CsCl-type MgAu, under uniaxial strain of -2.4% in the [001] direction, other dimensions fixed by PBEsol => lowest ω$_{opt}$(Γ) (< 0 if imaginary) 214.4 cm^-1, ρ$_{ab}$ (phonon-limited, 300 K) 5.147 μΩ·cm, phonon-induced electrical resistivity in the c direction at 300 K 5.156 μΩ·cm, λ 0.340, electron MFP at 300 K 18.24 nm